Crystal & Space group & Method & Remark & Result & experimental value \\
\hline
GeS2 & P21/c & PET-MAD-S 1.6+D3(BJ) (machine-learned potential) & - & Voigt–Reuss–Hill shear modulus 9.82 GPa; modulus of elasticity (Hill average) 24.46 GPa; isotropic Poisson ratio (VRH) 0.245 & GeS2 (amorphous): shear modulus = 6.06 GPa (glass, listed for glass transition range), Young's modulus = 20 GPa \\
BaMn$_2$Al$_9$ & P6/mmm, hexagonal & DFT-HSE06 & doubtful & Voigt–Reuss–Hill shear modulus 51.95 GPa; modulus of elasticity (Hill average) 123.2 GPa; C$_{11}$ 133.9 GPa; C$_{12}$ 46.69 GPa; C$_{13}$ 25.03 GPa; C$_{33}$ 129.4 GPa & - \\
Pt$_2$AuZn$_6$ & C2/m, monoclinic & MACE-MPA-0 (machine-learned potential) & - & Voigt–Reuss–Hill shear modulus 34.36 GPa; modulus of elasticity (Hill average) 93.62 GPa; isotropic Poisson ratio (VRH) 0.362; aggregate compressional wave velocity V$_P$ 3.621 km s⁻¹; shear sound speed (polycrystalline) 1.682 km s⁻¹; elastic Debye temperature θ$_D$ 229.3 K & - \\
SrTiSn$_3$ & P6$_3$/mmc, hexagonal & SevenNet-l3i5 (machine-learned potential) & - & Voigt–Reuss–Hill shear modulus 15.08 GPa; modulus of elasticity (Hill average) 40.93 GPa; C$_{11}$ 74.10 GPa; C$_{12}$ 43.36 GPa; C$_{13}$ 33.35 GPa; C$_{33}$ 64.62 GPa & - \\
Rh$_2$NiGa$_3$ & P4/mmm, tetragonal & MACE-MPA-0 (machine-learned potential) & - & Voigt–Reuss–Hill shear modulus 51.74 GPa; modulus of elasticity (Hill average) 141.1 GPa; C$_{11}$ 219.7 GPa; C$_{12}$ 152.7 GPa; C$_{13}$ 146.9 GPa; C$_{33}$ 219.4 GPa & - \\
aluminum antimonide & P6$_3$/mmc, hexagonal & MACE-MPA-0 (machine-learned potential) & - & Voigt–Reuss–Hill shear modulus 16.37 GPa; modulus of elasticity (Hill average) 44.38 GPa; C$_{11}$ 72.99 GPa; C$_{12}$ 42.43 GPa; C$_{13}$ 43.76 GPa; C$_{33}$ 58.31 GPa & AlSb (F-43m): shear modulus = 33 GPa (polycrystal, 298 K); AlSb (zincblende, F-43m): Young's modulus = 79.4 GPa (isotropic polycrystal average) \\
RbCaVI$_5$Cl & P1, triclinic & PET-OMat-S (machine-learned potential) & - & Voigt–Reuss–Hill shear modulus 3.66 GPa; modulus of elasticity (Hill average) 9.73 GPa; frequency of the highest optical mode at Γ in the computed cell 252.9 cm⁻¹; mixing energy relative to RbCaVCl$_6$ and RbCaVI$_6$ in the P312 structure -0.458 meV per atom; isotropic Poisson ratio (VRH) 0.329; aggregate compressional wave velocity V$_P$ 1.998 km s⁻¹ & - \\
In2AlGaP2As2 & P2 & DFT-HSE06 & - & Voigt–Reuss–Hill shear modulus 40.10 GPa; modulus of elasticity (Hill average) 101.1 GPa; mixing energy relative to InGaPAs and InAlPAs in the P2221 structure 0.931 meV per atom; isotropic Poisson ratio (VRH) 0.261; theoretical Vickers hardness (H$_v$, empirical model) 6.056 GPa; aggregate compressional wave velocity V$_P$ 5.175 km s⁻¹ & - \\
YCoNi$_3$Sn$_6$ & Cm, monoclinic & MACE-MPA-0 (machine-learned potential) & - & Voigt–Reuss–Hill shear modulus 36.30 GPa; modulus of elasticity (Hill average) 95.60 GPa; frequency of the highest optical mode at Γ in the computed cell 228.0 cm⁻¹; mixing energy relative to YCo$_4$Sn$_6$ and YNi$_4$Sn$_6$ in the I$\bar{4}$2m structure -4.290 meV per atom; isotropic Poisson ratio (VRH) 0.317; aggregate compressional wave velocity V$_P$ 4.117 km s⁻¹ & - \\
monoclinic SnTiHfS6 & #8 & PET-MAD-S 1.6+D3(BJ) (machine-learned potential) & - & Voigt–Reuss–Hill shear modulus 22.36 GPa; modulus of elasticity (Hill average) 55.66 GPa; frequency of the highest optical mode at Γ in the computed cell 359.7 cm⁻¹; isotropic Poisson ratio (VRH) 0.245 & - \\
CaY$_3$Bi$_4$ & P2/c, monoclinic & MACE-MPA-0 (machine-learned potential) & - & Voigt–Reuss–Hill shear modulus 19.00 GPa; modulus of elasticity (Hill average) 49.39 GPa; isotropic Poisson ratio (VRH) 0.300; aggregate compressional wave velocity V$_P$ 3.022 km s⁻¹; shear sound speed (polycrystalline) 1.616 km s⁻¹; elastic Debye temperature θ$_D$ 168.2 K & - \\
Mn$_3$CuO$_4$ & Fmmm, orthorhombic & SevenNet-l3i5 (machine-learned potential) & - & Voigt–Reuss–Hill shear modulus 17.64 GPa; modulus of elasticity (Hill average) 49.83 GPa; frequency of the highest optical mode at Γ in the computed cell 452.2 cm⁻¹; isotropic Poisson ratio (VRH) 0.412; aggregate compressional wave velocity V$_P$ 4.949 km s⁻¹; shear sound speed (polycrystalline) 1.914 km s⁻¹ & - \\
Pt$_4$Zn$_3$Au & Fmm2, orthorhombic & PET-OMAD-S (machine-learned potential) & - & Voigt–Reuss–Hill shear modulus 42.22 GPa; modulus of elasticity (Hill average) 117.9 GPa; frequency of the highest optical mode at Γ in the computed cell 193.8 cm⁻¹; mixing energy relative to PtZn and PtAu in the Pmmn structure 2.000 meV per atom; isotropic Poisson ratio (VRH) 0.397; aggregate compressional wave velocity V$_P$ 3.853 km s⁻¹ & - \\
Ag$_{12}$InAu$_3$ & Fmm2, orthorhombic & MACE-MPA-0 (machine-learned potential) & - & Voigt–Reuss–Hill shear modulus 25.86 GPa; modulus of elasticity (Hill average) 70.23 GPa; frequency of the highest optical mode at Γ in the computed cell 142.2 cm⁻¹; mixing energy relative to Ag$_3$In and Ag$_3$Au in the Pmmn structure -0.790 meV per atom; isotropic Poisson ratio (VRH) 0.358; aggregate compressional wave velocity V$_P$ 3.203 km s⁻¹ & - \\
YScVAsO$_8$ & I$\bar{4}$m2, tetragonal & DFT-HSE06 & - & Voigt–Reuss–Hill shear modulus 57.76 GPa; modulus of elasticity (Hill average) 152.9 GPa; C$_{11}$ 244.9 GPa; C$_{12}$ 53.18 GPa; C$_{13}$ 100.2 GPa; C$_{33}$ 334.3 GPa & - \\
Sc$_6$Pd$_4$CuAg & I4/mmm, tetragonal & PET-MAD-S 1.6 (machine-learned potential) & - & Voigt–Reuss–Hill shear modulus 39.05 GPa; modulus of elasticity (Hill average) 103.0 GPa; frequency of the highest optical mode at Γ in the computed cell 233.0 cm⁻¹; mixing energy relative to Sc$_3$Pd$_2$Cu and Sc$_3$Pd$_2$Ag in the P4/mmm structure 7.333 meV per atom; isotropic Poisson ratio (VRH) 0.318; aggregate compressional wave velocity V$_P$ 4.702 km s⁻¹ & - \\
LaYbSe$_2$S & Cmc2$_1$, orthorhombic & DFT-r2SCAN & - & Voigt–Reuss–Hill shear modulus 27.18 GPa; modulus of elasticity (Hill average) 72.13 GPa; mixing energy relative to LaYbS$_3$ and LaYbSe$_3$ in the Cmcm structure 23.07 meV per atom; isotropic Poisson ratio (VRH) 0.327; aggregate compressional wave velocity V$_P$ 4.048 km s⁻¹; shear sound speed (polycrystalline) 2.054 km s⁻¹ & - \\
CsLaTeS & P1, triclinic & PET-OMAD-S (machine-learned potential) & - & Voigt–Reuss–Hill shear modulus 13.42 GPa; modulus of elasticity (Hill average) 34.67 GPa; frequency of the highest optical mode at Γ in the computed cell 218.5 cm⁻¹; mixing energy relative to CsLaS$_2$ and CsLaTe$_2$ in the R$\bar{3}$m structure -11.38 meV per atom; isotropic Poisson ratio (VRH) 0.291; aggregate compressional wave velocity V$_P$ 3.053 km s⁻¹ & - \\
ordered CdTe$_{0.375}$Se$_{0.5}$S$_{0.125}$ & P3m1, trigonal & PET-OMAD-S+D3(BJ) (machine-learned potential) & - & Voigt–Reuss–Hill shear modulus 12.89 GPa; modulus of elasticity (Hill average) 35.71 GPa; C$_{11}$ 69.70 GPa; C$_{12}$ 46.70 GPa; C$_{13}$ 38.09 GPa; C$_{33}$ 82.45 GPa & - \\
LiFeTi$_2$O$_6$ & R3, rhombohedral & DFT-HSE06 & not the ground state & Voigt–Reuss–Hill shear modulus 82.97 GPa; modulus of elasticity (Hill average) 213.6 GPa; C$_{11}$ 319.6 GPa; C$_{12}$ 136.7 GPa; C$_{13}$ 83.38 GPa; C$_{33}$ 272.5 GPa & - \\
Mo$_{12}$CoIr$_3$ & Fm$\bar{3}$, cubic & PET-OMat-S (machine-learned potential) & - & Voigt–Reuss–Hill shear modulus 83.81 GPa; modulus of elasticity (Hill average) 227.2 GPa; frequency of the highest optical mode at Γ in the computed cell 271.2 cm⁻¹; mixing energy relative to Mo$_3$Ir and Mo$_3$Co in the Pm$\bar{3}$n structure -0.326 meV per atom; isotropic Poisson ratio (VRH) 0.355; aggregate compressional wave velocity V$_P$ 5.538 km s⁻¹ & - \\
W7Ag & Cmmm & EAM (force field) & doubtful: the cell is unstable against strain in DFT & Voigt–Reuss–Hill shear modulus 120.2 GPa; modulus of elasticity (Hill average) 312.8 GPa; isotropic Poisson ratio (VRH) 0.301; aggregate compressional wave velocity V$_P$ 4.859 km s⁻¹; shear sound speed (polycrystalline) 2.594 km s⁻¹; elastic Debye temperature θ$_D$ 340.9 K & - \\
ScNiCu & Cmcm & PET-OMat-S (machine-learned potential) & - & Voigt–Reuss–Hill shear modulus 44.18 GPa; modulus of elasticity (Hill average) 117.2 GPa; isotropic Poisson ratio (VRH) 0.327; aggregate compressional wave velocity V$_P$ 5.228 km s⁻¹; shear sound speed (polycrystalline) 2.654 km s⁻¹; elastic Debye temperature θ$_D$ 361.1 K & - \\
La$_3$BiS$_2$ & P$\bar{3}$m1, trigonal & PET-OMAD-S (machine-learned potential) & - & Voigt–Reuss–Hill shear modulus 23.05 GPa; modulus of elasticity (Hill average) 61.83 GPa; C$_{11}$ 96.98 GPa; C$_{12}$ 36.59 GPa; C$_{13}$ 60.26 GPa; C$_{33}$ 74.94 GPa & - \\